cubic BaF2 in Fm-3m, +1.6% biaxial strain in the (110) plane
functional: G0W0+BSE
binding energy Eb of the lowest-energy direct exciton: 1.269 eV
energy of the lowest optically active exciton: 8.565 eV
589 nm refractive index with excitonic contributions included: 1.571
experiment: unstrained BaF2 (Fm-3m): refractive index 1.475 (at 589 nm, 298 K)

LiZrIrSi in F4̄3m
functional: MS2
computed bandgap: 1.55 eV

PdSb2 in Pnnm
functional: HSE
density of states N(E) averaged over approximately EF ± 0.2 eV: 0.319 states/eV per atom

IrSi2 in Fm-3m
functional: revTPSS
formation enthalpy: -0.51 eV/atom

half-Heusler TiIrAs
functional: PBEsol+DMFT
maximum dynamically screened moment of a d shell in the paramagnetic state: 0.000 Bohr magnetons
largest instantaneous d-shell magnetic moment: 1.540 Bohr magnetons

Ti2WRh3 in P4/mmm
functional: HSE
formation enthalpy: -0.63 eV/atom

Hf₄IrAu in P4/mmm
functional: PET-OMat-S (machine-learned potential)
bulk modulus K: 147 GPa

Pt₃S₄TeSe in Cm
functional: r²SCAN+rVV10
remark: doubtful: it includes the strain energy of another functional's geometry
formation enthalpy: -0.46 eV/atom